Computed values

crystal & space group & method & narrowing of HSE06's band gap by spin-orbit coupling [eV] \\
\hline
antiperovskite Ba3SnO & Pm-3m & HSE06 with spin-orbit coupling & 0.00 \\
Ca2LaSnN & P4/mmm & HSE06 with spin-orbit coupling & 0.00 \\
NaSr6BiPo6Te2 & Fm-3m & HSE06 with spin-orbit coupling & 0.77 \\
BiInS2 & #11 & HSE06 with spin-orbit coupling & 0.00 \\